DFT-HSE06 run on MnAg2KBr8 in P-1 finished: sizes of the largest moments within atomic spheres (Mn) = 4.51 μB, sizes of the largest moments within atomic spheres (Ag) = 0.18 μB
DFT-HSE06 run on SnTiTe2 in R-3m finished: sizes of the largest moments within atomic spheres (Ti) = 0.57 μB